Simulation summary

tetragonal BaNiSi [P4/nmm], (100) facet, d_slab = 4.0 Å | r²SCAN | average nearest-neighbour interatomic distance: 2.418 Å | height difference between the highest and lowest nuclei in the film: 2.228 Å | shortest nearest-neighbor distance: 2.237 Å